isolated neutral Kr–Zr diatomic system, lowest electronic state found, relative to the separated-atom limit | scalar-relativistic PBE0 (remark: not checked against measurements) | E_int at R = 0.7 Å 707.5 eV | E_int at R = 0.8 Å 446.3 eV | E_int at R = 0.9 Å 292.9 eV | E_int at R = 1 Å 195.6 eV | E_int at R = 1.1 Å 132.7 eV | E_int at R = 1.2 Å 91.06 eV